Within rev-vdW-DF2, SiH3SiH2 on the Si-terminated tetragonal MoSi2(112) surface at an initial Br coverage of 6.5 atoms/nm² (surface cell area 1.24 nm²) (remark: the surface itself rearranges; the layer rearranges into a higher form than its reference, and a lower one may exist; the layer has a lower arrangement that the search missed) is found to have a shortest Si_ads–Si_surf distance of 2.37 Å, a largest Si-H bond length inside the adsorbate of 1.50 Å and a Si–Si bond length in the adsorbate of 2.35 Å.